Simulation summary

DFT-r2SCAN gives TiAl₂Ge (I4/mmm) a shear modulus of 81 GPa and a Young's modulus of 199 GPa.